Computed values

r2SCAN+U+rVV10 predicts that monoclinic manganese indium fluoride (Mn3In2F8) (C2/m) has a maximum phonon frequency of 433 cm⁻¹, a highest zone-centre LO frequency of 426 cm⁻¹, an average phonon frequency ⟨ω⟩ of 207 cm⁻¹, a Θ_D from the first moment of the phonon DOS of 397 K, a width of the largest phonon bandgap of 0 cm⁻¹ and a ZPE of 38.5 meV/atom.